Simulation summary

| formula | symmetry | case | method | remark | result |
|---|---|---|---|---|---|
| Ge3Si | R-3m | +0.5% biaxial strain in the (0001) plane | PBE | doubtful: the gap is so narrow that the bands may be inverted | hole effective mass (harmonic mean over directions) 0.043 m0 |
| trigonal CrTiHfN₃ | P3m1, #156 | -1% biaxial strain in the (0001) plane | PBEsol | - | mean density of states in a window of roughly ±0.2 eV centred on E_F 0.382 states/eV per atom; spin polarisation near the Fermi level 5.92 %; maximum atom-resolved spin moment 2.495 μB |
| rhombohedral Sc₄Al₃N₇ | R-3m, #166 | -2% biaxial strain in the (0001) plane | r2SCAN | - | calculated direct gap E_g,dir 1.770 eV |
| tetragonal MnFeNi | I4mm, #107 | +1.5% biaxial strain in the (001) plane | PBEsol | doubtful | mean density of states in a window of roughly ±0.2 eV centred on E_F 1.417 states/eV per atom; spin polarisation near the Fermi level 8.82 %; maximum atom-resolved spin moment 0.294 μB; energy difference ΔE with respect to the unstrained lattice 30.87 meV/atom |
| orthorhombic ordered Sn₀.₅Si₀.₅O₂ | Cmmm, #65 | -0.75% biaxial strain in the (001) plane | GW (G0W0@PBE) | - | calculated VBM–CBM gap 4.29 eV |
| trigonal Mn₂FeO₃ | P-3m1, #164 | - | SevenNet-0 (machine-learned potential) | - | atomic volume 11.2 Å3/atom |
| Li2HfWO6 | P4/m | - | PET-MAD-S 1.6 (machine-learned potential) | without LO-TO splitting | maximum zone-center phonon frequency (no LO-TO splitting) 907 cm⁻¹ |
| rhombohedral ordered Si₀.₅Ge₀.₅ | R-3m, #166 | on the lattice of SiSn | GFN1-xTB (tight binding) | - | elastic stiffness coefficient c44 26.99 GPa; Poisson's ratio ν_H in the Hill approximation 0.235; polycrystalline longitudinal sound velocity 5.185 km s⁻¹; isotropic aggregate V_S 3.051 km s⁻¹; elastic Debye temperature θ_D 337.8 K |